DFT results

- SnS-structured monolayer GeS, εxx = εyy = +4%, geometry optimized from a polar structure: DFT (r2SCAN) (remark: not checked against measurements) 2D stress along the armchair axis (positive if tensile) 1.00 N/m, 2D stress along the zigzag axis (positive if tensile) 2.16 N/m
- gaseous SiOCl2, name: dichlorooxosilicon: ωB97M-V//ωB97X-D3(BJ) change in the cation's energy on relaxing from the neutral's geometry -0.57 eV, change in the anion's energy on relaxing from the neutral's geometry -1.41 eV
- B-doped wurtzite Al0.67Sc0.33N with B on 8.33% of cation sites, cell relaxed to zero stress, single Al28Sc16B4N48 SQS, lowest-energy polarization inversion path found with no imposed uniformity, 48 f.u.: r2SCAN+rVV10 volume per cation site (at the transition state) 22.68 Å³, c/a ratio (at the transition state) 1.531, theoretical band gap (at the transition state) 2.83 eV
- low-density amorphous structure of InGaZnO4 at 4.75 grams per cubic centimetre, O atom (bonded to 2 In and 1 Ga; 3.32 Å from the defect) at an O vacancy holding one H (charge -1; as H on metal; the missing O was bonded to 3 In; nearest metals In at 2.0 Å, In at 2.2 Å, In at 2.3 Å, Ga at 3.2 Å and Zn at 3.6 Å): HSE06 on r2SCAN geometries (remark: such values missed their lab check; a learned potential made the glass; it may ionize in a larger cell; metals trap two of the electrons, and in HSE06 such forms are almost never as stable as charge +1) quadrupole coupling C_Q of ¹⁷O 5.84 MHz
- Hf(NMe2)4 adsorbed on bare C54-TiSi2(001), 0.64 intact molecules per nm²: r2SCAN+rVV10 (remark: the thin slab distorts; the surface is metastable, as it has a lower form) net Bader charge on the adsorbate -0.24 e, work function change on adsorption -0.62 eV
- gaseous IrH2Cl2⁺, triplet, cation of: dichlorodihydridoiridium: ωB97X-D3(BJ) Ir-H distance (center to ligand) 1.536 Å, Ir-Cl distance (center to ligand) 2.138 Å, Cl-Ir-Cl angle 170 degrees, Cl-Ir-H angle 94 degrees, H-Ir-H angle 85 degrees
- B solute occupying an interstice in the Σ9 (114)/[1-10] symmetric tilt GB of bcc Mo, 0 K tensile test normal to the GB at fixed cross section, one B solute per 0.21 nm² of GB, bicrystal model with 36 sites, 4.5 Å smallest width and 14 Å GB spacing, elongation relative to the clean bicrystal, tension positive: RPBE normal stress (at 18% strain) 34.2 GPa, normal stress (at 21% strain) 35.8 GPa, normal stress (at 22.5% strain) 36.2 GPa, normal stress (at 23.25% strain) 36.3 GPa
- bare (0001)-oriented cobalt surface, surface Co atom (bonded to 9 Co, and to N of the adsorbate; 0.2 Å above the adsorbate-free surface's top heavy atom; one of 2 alike) beside the adsorbed product of the step SiMe3* → SiMe2* + Me* (earlier: SiMe3(NMe2) dissociates at its bond to NMe2), surface coverage 1.19 nm⁻²: r2SCAN on r2SCAN+rVV10 geometries (remark: the product may have lower forms) Bader charge of Co (ground state) 0.21 e, Bader charge of Co (with the core hole, counting its charge) 0.07 e, local spin moment of Co (ground state) 1.88 μB, local spin moment of Co (with the core hole) 0.53 μB
- reaction of adsorbed cyclo[CH(O)CH2CHCHCHCH] with adsorbed O to adsorbed cyclo[CH(O)CHCHCHCHCH] and OH on Rh(111): optB88-vdW//rev-vdW-DF2 (remark: the same calculation in rev-vdW-DF2 missed its lab check; a lower path, on which other bonds change too, may exist) activation barrier from the separately adsorbed reactants 1.29 eV
- orthorhombic Pd4La3Ge4 [Immm], r2SCAN-relaxed structure, a < b < c: LAK + Boltzmann transport with a constant relaxation time (remark: the same calculation in r2SCAN missed its lab check on Hall coefficients for a constant mean free path; so anisotropic that a polycrystal's value can lie far from the mean) ordinary weak-field Hall coefficient at 295 K (negative if electron-like) (field along a) 3.65 ×10⁻¹⁰ m³/C, ordinary weak-field Hall coefficient at 295 K (negative if electron-like) (field along b) 4.37 ×10⁻¹⁰ m³/C, ordinary weak-field Hall coefficient at 295 K (negative if electron-like) (field along c) -1.36 ×10⁻¹⁰ m³/C, ordinary weak-field Hall coefficient at 295 K (negative if electron-like) (averaged over directions) 2.22 ×10⁻¹⁰ m³/C
- a-InGaZnO (In:Ga:Zn = 1:2:1), O atom (neighbours Ga at 1.84 Å (which has 4 O), Ga at 1.85 Å (4 O), Zn at 1.99 Å (4 O)), pristine, quenched model 1, 1 eV broadening, energies calibrated against the measured ZnO peak: r2SCAN with half a core hole (remark: not checked against measurements; a learned potential made the glass) peak cross-section of the O K-edge absorption (1st of 2 peaks) 1.34 Mb, peak cross-section of the O K-edge absorption (2nd of 2 peaks) 0.49 Mb
- aqueous reaction HF + H6O10Si6 (SMILES O[Si]12O[SiH]3O[SiH]4O[SiH](O3)O[SiH](O[SiH](O4)O1)O2) → H7FO10Si6 (SMILES O[SiH]1O[SiH]2O[SiH](O1)O[SiH]1O[SiH](O2)O[Si](O)(F)O1), 1 M undissociated species in pure water, implicit solvent only: r2SCAN-D4/SMD//B3LYP-D4 (remark: checked against only a few measurements; the continuum hydrates HF too weakly) Gibbs energy of reaction at 25 °C -22.1 kJ/mol
- Mo/Si-terminated tetragonal MoSi2(110) with one Si atom 4.5 Å below the surface replaced by Cl: RPBE on rescaled rev-vdW-DF2 geometries (remark: the same calculation in rev-vdW-DF2 missed its lab check on pure metals) substitution energy (Cl taken from gaseous HCl minus ½ H2, Si returned to solid Si) 4.53 eV
- Rh(cyclo[CCHCHCHCH])(C2H4)2 adsorbed on Al/Rh-terminated RhAl(110): rev-vdW-DF2 shortest bond from adsorbate Rh to surface Al 2.43 Å, shortest bond from adsorbate Rh to surface Rh 2.86 Å, shortest bond from adsorbate C to surface Al 2.14 Å, shortest bond from adsorbate C to surface Rh 2.38 Å, longest Rh-C bond length within the adsorbate 2.26 Å, longest C-C bond length within the adsorbate 1.45 Å
- tetragonal CuYSb2 [P4/nmm], cell and coordinates from the r²SCAN meta-GGA: r2SCAN+SOC + Boltzmann transport with a constant mean free path (remark: the same calculation in r2SCAN missed its lab check; the mean Hall coefficient's sign depends on the scattering that is assumed; so anisotropic that a polycrystal's value can lie far from the mean) apparent carrier density from the size of the mean Hall coefficient at 295 K 16.3 ×10²² cm⁻³, Hall mobility at 295 K per nm of mean free path 0.188 cm²/(V s)
- O–O-preserving pathway for Ti–N cleavage by H2O2(aq) in a Ti(OH)3-NH2 cluster representing the oxidized surface of titanium nitride, 3 added explicit waters, c(etchant) = 1 mol/L, via initial addition of the new group to the metal: r2SCAN-D4/SMD//B3LYP-D4 (remark: this method missed its lab check; the change with temperature is unreliable; the metal has fewer neighbors than in many solids, so may react far more easily than its film; the metal may hold too few waters; ωB97M-V's barriers on metals are below measured ones) log10 of the Eyring rate per bond in s⁻¹ (80 °C, 1 mol/L of etchant) 5.5
- diamond cubic silicon, C(i)–Te(Si) pair, charge +2, C1 symmetry, local vibrational mode: the 4th highest of 5, mostly of atoms other than the defect's C: DFT (r2SCAN) isotope shift of the harmonic wavenumber (¹³C in place of ¹²C at the defect's C) -0.8 cm-1
- the gas-phase dissociation AgBr → Ag + Br: B2GP-PLYP-D3(BJ)//ωB97X-D3(BJ) (remark: not checked against measurements; includes a large, rough spin-orbit shift) bond dissociation energy at 0 K 2.74 eV
- aqueous-phase scission of the Si-O linkage by HCl in the Si(CH3)3-OSiH3 cluster representing a low-κ SiCOH dielectric, 3 extra explicit H2O, [preassociated etchant] = 1 M, direct route, no adduct: r2SCAN-D4/SMD//B3LYP-D4 (remark: this method missed its lab check; the change with temperature is unreliable) log10 of the Eyring rate per bond in s⁻¹ (80 °C, 1 mol/L of preassociated etchant) -3.2
- CO2 on a free-standing WSe2 monolayer, 0.66 intact molecules per nm²: r2SCAN+rVV10 deformation energy of the surface 0.00 eV, deformation energy of the adsorbate 0.00 eV, interaction energy of the deformed adsorbate and surface -0.18 eV, nonlocal dispersion term of the adsorption energy -0.12 eV, zero-point energy change on adsorption 0.01 eV, highest harmonic wavenumber of the adsorbate 2402 cm-1
- gaseous VF5, name: vanadium pentafluoride: binary-encounter-Bethe (BEB) theory on Hartree-Fock orbitals with an ωB97M-V threshold (remark: not checked against measurements; its ionization threshold is unsure; Hartree-Fock's electronic state may differ from DFT's) electron-impact ionization rate coefficient (Maxwellian electrons, kT = 2 eV) 9.8e-18 m³/s, electron-impact ionization rate coefficient (Maxwellian electrons, kT = 3 eV) 1.9e-16 m³/s, electron-impact ionization rate coefficient (Maxwellian electrons, kT = 5 eV) 2.6e-15 m³/s, electron-impact ionization rate coefficient (Maxwellian electrons, kT = 10 eV) 2.5e-14 m³/s
- a free-standing (211) film of 5 cation layers cut from antipolar orthorhombic (Pbca) HfO2, indexed on a 10.0 × 5.2 × 5.0 Å cell, with 8 H2O taken up on each face per 89 Å² cell: r2SCAN+rVV10 (remark: this method missed its lab check) surface energy (mean of both faces, relative to the crystal and free H2O at 0 K) -0.25 J/m2, energy change from the bare film (per H2O taken up, negative if favorable) -1.320 eV
- gas-phase dissociation GeCl4(py) → GeCl4 + pyridine, py: pyridine: PBE0-D3(BJ)//ωB97X-D3(BJ) (remark: not checked against measurements) bond dissociation energy at 0 K 0.17 eV
- methylated amorphous SiO2 with 2.8 Si-CH3/nm² and 1.4 OH/nm² (model of SiOCH), reaction O-H* + Hf(NEtMe)4 → O-Hf(NEtMe)3* + HNEtMe (Hf(NEtMe)4 = tetrakis(ethylmethylamido)hafnium), 10 Pa gas pressure, 1.45 nm² cell: transition-state theory on HSE06-D3(BJ)//r2SCAN+rVV10 (remark: r2SCAN+rVV10 missed its lab check on sticking probabilities; an upper limit; no saddle was found; one patch of a glass that a learned potential made; the slab may have a lower form) log10 of the net rate per site in s⁻¹, ignoring competing reactions (150 °C) 4.1, log10 of the net rate per site in s⁻¹, ignoring competing reactions (250 °C) 4.1, log10 of the net rate per site in s⁻¹, ignoring competing reactions (350 °C) 4.0, log10 of the net rate per site in s⁻¹, ignoring competing reactions (450 °C) 4.0